Computed values

At the HSE06 hybrid DFT level, an N vacancy near the interface of Si3N4 on Si(001) (2.3 Å into the amorphous Si3N4 from interface 2, at a site bonded to 3 Si, Fermi level at the VBM of Si, against N2 molecules) (remark: one site in one model; includes a wider rearrangement of the stack; not checked against measurements) shows a defect formation energy in charge state +1 of 2.80 eV.

According to rev-vdW-DF2, Mo((CH3)3CN)2Cl adsorbed on Mo(110) (remark: this method missed its lab check; some starts fell apart, so it may be short-lived) has a reaction energy of formation from solid molybdenum and the gases CH₄, NH₃, HCl and H₂ of 1.78 eV.

At the r2SCAN meta-GGA level, hydrogen interstitial close to the amorphous HfO₂/amorphous InGa₃Zn₂O₈ interface (1.2 Å inside a-InGa₃Zn₂O₈ from interface 2, coordinated by 1 O (q = +1) or 2 Zn (q = -1), EF = EV of a-InGa₃Zn₂O₈, H₂ molecule reference) (remark: one site in one model; not converged with the cell's size; not checked against measurements) shows a defect formation energy in charge state -1 of 2.79 eV.

According to r2SCAN+rVV10//rev-vdW-DF2, SiHN(C(CH3)(NCH3))(CH3) adsorbed on Ru/Si-terminated CsCl-type RuSi(110) (remark: the same calculation in rev-vdW-DF2 missed its lab check) has an E_f (vs. CH₄(g), NH₃(g), SiH₄(g), H₂(g)) of 2.95 eV.

According to HISS, an interstitial O₂ molecule in a-InGaO with In:Ga = 2:1 (at a site beside a void where it rests at charge 0 as a triplet O2 molecule, with O bonded to In at 2.40 Å, and O bonded to In at 2.63 Å, Fermi level at the conduction band minimum, against O2 gas) (remark: a learned potential made the glass; not checked against measurements, and a related check on crystals missed; without dispersion; one site in one model) has a formation energy in charge state 0 of 1.46 eV, a formation energy in charge state -1 of -0.50 eV and a formation energy in charge state -2 of -1.05 eV.

According to rev-vdW-DF2, SiFI₂/C49-TiSi₂(021) (Si-terminated, a < c < b) (remark: this method missed its lab check; some starts fell apart, so it may be short-lived) has an E_f (vs. HF(g), SiH₄(g), HI(g), H₂(g)) of -3.50 eV.

According to optB88-vdW//rev-vdW-DF2, adsorbed CH₃NC(CH₂)N on Si-terminated NiSi₂(111) (remark: the same calculation in rev-vdW-DF2 missed its lab check) has a formation energy E_f with respect to gaseous CH₄, NH₃ and H₂ of 3.06 eV.

According to r2SCAN+rVV10//rev-vdW-DF2, AlH₂(N(CH₃)₃) adsorbed on the W (110) facet (remark: the same calculation in rev-vdW-DF2 missed its lab check; some starts fell apart, so it may be short-lived) has a formation energy w.r.t. Al(s) + CH₄(g) + NH₃(g) + H₂(g) of -0.77 eV.

According to HISS, one N atom replacing one O atom in amorphous Ga-Zn oxide (Ga:Zn atomic ratio 1:2) (Fermi level at the conduction band edge, reference states ½N₂ and ½O₂, oxygen site with original nearest neighbors Ga (1.92 Å) and Zn (1.96, 1.99, 2.09 Å)) (remark: a learned potential made the glass; not checked against measurements, and a related check on crystals missed; a single hole may be bound too weakly; one site in one model) has a formation energy in charge state 0 of 4.84 eV.

At the rev-vdW-DF2 level, adsorbed CH on Rh(111) with preadsorbed CO at 6.0 per nm² (1.01 nm² surface supercell) (remark: this method missed its lab check on clean surfaces) shows an energy of formation from CH₄(g) and H₂(g) of 0.66 eV and a weakening of adsorption relative to the clean surface (positive if weaker) of 0.07 eV.

At the DD-PBE0 level, chlorine interstitial (Cl_i) in amorphous Ga-Zn oxide with Ga:Zn = 1:1 (at a site where it rests at charge -1 as a chloride ion, with Cl bonded to Zn at 2.26 Å, Zn at 2.38 Å, Ga at 2.67 Å, Fermi level at the conduction band minimum, against ½Cl2) (remark: a learned potential made the glass; not checked against measurements; one site in one model) shows a formation energy in charge state -1 of -1.43 eV.

At the HISS level, O interstitial in 2:1:3 (In:Ga:Zn) amorphous In-Ga-Zn oxide (at a site where it rests at charge 0 as a peroxide ion, with O bonded to Zn at 1.99 Å, Zn at 2.01 Å, Zn at 2.41 Å, and O bonded to Zn at 2.05 Å, Zn at 2.18 Å, In at 2.27 Å, Fermi level at the conduction band minimum, against ½O2) (remark: a learned potential made the glass; not checked against measurements, and a related check on crystals missed; one site in one model; includes a lasting rearrangement of the glass) shows a formation energy in charge state 0 of 0.69 eV and a formation energy in charge state -2 of -1.20 eV.

According to DD-PBE0, F interstitial in 2:2:1 (In:Ga:Zn) amorphous In-Ga-Zn oxide (fluoride site in the -1 state, F–cation distances 2.05 Å (Zn), 2.25 Å (In), 2.30 Å (In), EF at the CB edge, vs. ½F₂) (remark: a learned potential made the glass; not checked against measurements; one site in one model) has a formation energy in charge state -1 of -4.29 eV.

According to r2SCAN+rVV10//rev-vdW-DF2, BHCl adsorbed on the Ni(111) surface (remark: the same calculation in rev-vdW-DF2 missed its lab check) has a formation energy E_f with respect to gaseous BH₃, HCl and H₂ of -2.62 eV.

At the optB88-vdW//rev-vdW-DF2 level, SiI₂N(C(CH₃)(NCH(CH₃)₂))(CH(CH₃)₂) on the Co/Si-terminated CoSi(100) surface (remark: the same calculation in rev-vdW-DF2 missed its lab check; some starts fell apart, so it may be short-lived) shows a ΔE_form against gas-phase CH₄, NH₃, SiH₄, HI and H₂ of 1.89 eV.

According to r2SCAN meta-GGA, oxygen interstitial (O_i) in amorphous Ga-Zn oxide with Ga:Zn = 1:5 (peroxide dumbbell when relaxed at charge 0, O–Zn bonds of 1.93/2.08 Å at one end and 1.94/1.98 Å at the other, εF at CBM, vs. ½O₂) (remark: a learned potential made the glass; not checked against measurements, and a related check on crystals missed; one site in one model; includes a lasting rearrangement of the glass) has a formation energy in charge state -2 of -1.30 eV.

According to r2SCAN meta-GGA, Cl interstitial in 3:1:1 (In:Ga:Zn) amorphous In-Ga-Zn oxide (site with chloride when q = -1, Cl–In bond lengths 2.66 and 2.77 Å, n-type limit with EF at the CBM, vs. 1/2 Cl₂) (remark: a learned potential made the glass; not checked against measurements; one site in one model; includes a lasting rearrangement of the glass) has a formation energy in charge state -1 of -1.08 eV.

According to HISS, N on O's site in amorphous In-Zn oxide (In:Zn = 5:1) (at an O site originally bonded to Zn at 2.04 Å, In at 2.27 Å, In at 2.32 Å, In at 2.43 Å, In at 2.53 Å, Fermi level at the conduction band minimum, against ½N2 and ½O2) (remark: a learned potential made the glass; not checked against measurements, and a related check on crystals missed; one site in one model) has a formation energy in charge state +1 of 5.31 eV and a formation energy in charge state -1 of 3.94 eV.

According to optB88-vdW//rev-vdW-DF2, Rh(PF₃) on the mixed aluminum/rhodium-terminated RhAl (110) surface (remark: the same calculation in rev-vdW-DF2 missed its lab check) has a formation energy w.r.t. Rh(s) + HF(g) + PH₃(g) + H₂(g) of -2.39 eV.

According to r2SCAN+rVV10//rev-vdW-DF2, CH3NC(CH3)NC adsorbed on Ru(0001) (remark: the same calculation in rev-vdW-DF2 missed its lab check) has a formation energy E_f with respect to gaseous CH₄, NH₃ and H₂ of 4.17 eV.

At the RPBE//rev-vdW-DF2 level, flake-C13 adsorbed on Ir(211) (flake-C13: three fused rings of six bare carbon atoms, around one that they share) (remark: the same calculation in rev-vdW-DF2 missed its lab check) shows an energy of formation from CH₄(g) and H₂(g) of 24.57 eV.

At the rev-vdW-DF2 level, OH on the mixed nickel/silicon-terminated NiSi (111) surface (remark: this method missed its lab check) shows an energy of formation from H₂O(g) and H₂(g) of -1.39 eV.

At the r2SCAN meta-GGA level, the nitrogen-on-oxygen substitutional defect in amorphous indium-gallium-zinc oxide (In:Ga:Zn molar ratio of 3:2:1) (O site coordinated by one Ga (1.88 Å), one Zn (1.98 Å) and two In (2.36, 2.58 Å) in the pristine host, Fermi level at CBM, relative to ½N₂ and ½O₂) (remark: a learned potential made the glass; not checked against measurements, and a related check on crystals missed; a single hole may be bound too weakly; one site in one model) shows a formation energy in charge state 0 of 4.41 eV.

At the rev-vdW-DF2 level, Ir(C₂H₄) adspecies on the Si-terminated (011) surface of IrSi (cell axes b < a < c) (remark: this method missed its lab check) shows a formation energy relative to Ir(s), CH₄(g) and H₂(g) of 1.75 eV.